DFT results

| Compound | Space group | Theory | Result |
|---|---|---|---|
| Ga3IrY4 | Pmm2 | r²SCAN | absorption cross section per particle volume (C_abs/V) for a small sphere immersed in water, 400 to 700 nm 22 μm²/μm³; absorption cross section per particle volume (C_abs/V) for a small sphere immersed in water, 700 to 1350 nm 6.6 μm²/μm³ |
| WZn3Zr4 | P4/mmm | r²SCAN | V/N 18.6 Å³/atom |
| Ag3Ba2Sb4Zn | P-4m2 | r2SCAN+rVV10 | spectral position of the reflectivity minimum 720 nm; reflectivity at the bottom of the spectral dip 37 % |
| Rb2ZrW3O12 | C2 | HSE06 | calculated electronic band gap 4.41 eV |